{"compound": "PtAl", "space_group": "P63/mmc", "method": "OFR2", "electronic density of states near the Fermi level (within about 0.2 eV) [states/eV per atom]": 0.247, "average Fermi velocity [10⁵ m/s]": 9.882}